DFT results

When TiWMn4 [P-3m1] is calculated with MACE-MPA-0 (machine-learned potential) (remark: without LO-TO splitting), the highest optical phonon frequency at Γ is 276 cm-1. We ran DFT-PBEsol on NiCu4Ag4 [#139] and found that its lowest zone-centre optic mode frequency (negative when imaginary) is 89.12 cm-1.